DFT results

[r2SCAN meta-GGA] monoclinic hafnium oxide (P2_1/c), N_O, O site in a shell of 3 Hf, mean radius 2.08 Å, charge states +4 and +3 with net moments of 1 μB and 0 μB respectively, the +4 state being metastable (remark: it has rearranged away from the named sites; one charge is never the lowest (negative U); from an extrapolated curve; such values missed their lab check): E_rel (q = +4, from the q = +3 geometry) = 1.19 eV, Huang-Rhys parameter for charge state +4, from the relaxed geometry of charge state +3 = 29
[r2SCAN meta-GGA] wurtzite GaN (P63mc), Ag on Ga's site, net spin 2 μB at charge 0 and 1 μB at charge -1 (remark: such values missed their lab check): E_rel (q = 0, from the q = -1 geometry) = 0.33 eV, Huang-Rhys parameter for charge state 0, from the relaxed geometry of charge state -1 = 7.8, effective phonon frequency ħΩ for charge state 0 in the 0/-1 configuration coordinate diagram = 30 meV, E_rel (q = -1, from the q = 0 geometry) = 0.36 eV, Huang-Rhys parameter for charge state -1, from the relaxed geometry of charge state 0 = 8.3, effective phonon frequency ħΩ for charge state -1 in the 0/-1 configuration coordinate diagram = 32 meV
[r2SCAN meta-GGA] InGaZnO4 (IGZO) (P2/m), P_O, ordered cations, at the O site with nearest neighbours 2 Ga + 2 Zn (d_avg = 2.03 Å), spin moment 1 μB in the +2 charge state and 0 μB in the +1 charge state (remark: one charge is never the lowest (negative U); such values missed their lab check): E_rel (q = +2, from the q = +1 geometry) = 0.75 eV, Huang-Rhys parameter for charge state +2, from the relaxed geometry of charge state +1 = 25, effective phonon frequency ħΩ for charge state +2 in the +2/+1 configuration coordinate diagram = 23 meV, E_rel (q = +1, from the q = +2 geometry) = 0.88 eV, Huang-Rhys parameter for charge state +1, from the relaxed geometry of charge state +2 = 29, effective phonon frequency ħΩ for charge state +1 in the +2/+1 configuration coordinate diagram = 24 meV
[r2SCAN meta-GGA] diamond cubic silicon, C_Si–Au_Si center, μ_tot(q = 0) = 1 μB, μ_tot(q = -1) = 2 μB (remark: the spin is unsure; such values missed their lab check): E_rel (q = 0, from the q = -1 geometry) = 0.06 eV, Huang-Rhys parameter for charge state 0, from the relaxed geometry of charge state -1 = 3.0, effective phonon frequency ħΩ for charge state 0 in the 0/-1 configuration coordinate diagram = 20 meV, E_rel (q = -1, from the q = 0 geometry) = 0.08 eV, Huang-Rhys parameter for charge state -1, from the relaxed geometry of charge state 0 = 3.9, effective phonon frequency ħΩ for charge state -1 in the 0/-1 configuration coordinate diagram = 22 meV
[DD-r2SCAN] beta-silicon nitride, Rh_Si, μ_tot(q = +1) = 0 μB, μ_tot(q = 0) = 1 μB (remark: such values missed their lab check): E_rel (q = +1, from the q = 0 geometry) = 0.71 eV, Huang-Rhys parameter for charge state +1, from the relaxed geometry of charge state 0 = 13, effective phonon frequency ħΩ for charge state +1 in the +1/0 configuration coordinate diagram = 42 meV, E_rel (q = 0, from the q = +1 geometry) = 0.76 eV, Huang-Rhys parameter for charge state 0, from the relaxed geometry of charge state +1 = 14, effective phonon frequency ħΩ for charge state 0 in the +1/0 configuration coordinate diagram = 45 meV
[r2SCAN meta-GGA] α-quartz silica, Ge_Si, μ_tot(q = 0) = 0 μB, μ_tot(q = -1) = 1 μB (remark: the same atoms are lower as another defect; from an extrapolated curve; such values missed their lab check): E_rel (q = -1, from the q = 0 geometry) = 2.61 eV
[HSE06 hybrid DFT] 4H-silicon carbide (P6_3mc), Mn_Si, at a hexagonal (h) Si lattice site, total spin moment 2 μB in the +1 charge state and 3 μB in the 0 charge state (remark: such values missed their lab check): E_rel (q = +1, from the q = 0 geometry) = 0.36 eV, Huang-Rhys parameter for charge state +1, from the relaxed geometry of charge state 0 = 5.2, effective phonon frequency ħΩ for charge state +1 in the +1/0 configuration coordinate diagram = 60 meV, E_rel (q = 0, from the q = +1 geometry) = 0.40 eV, Huang-Rhys parameter for charge state 0, from the relaxed geometry of charge state +1 = 5.6, effective phonon frequency ħΩ for charge state 0 in the +1/0 configuration coordinate diagram = 64 meV
[HSE06 hybrid DFT] sinoite (disilicon dinitride oxide), Vac_O, μ_tot(q = -1) = 1 μB, μ_tot(q = -2) = 0 μB (remark: a lower electronic state was found; such values missed their lab check): E_rel (q = -1, from the q = -2 geometry) = 1.65 eV, Huang-Rhys parameter for charge state -1, from the relaxed geometry of charge state -2 = 35, effective phonon frequency ħΩ for charge state -1 in the -1/-2 configuration coordinate diagram = 43 meV, E_rel (q = -2, from the q = -1 geometry) = 1.10 eV, Huang-Rhys parameter for charge state -2, from the relaxed geometry of charge state -1 = 21, effective phonon frequency ħΩ for charge state -2 in the -1/-2 configuration coordinate diagram = 44 meV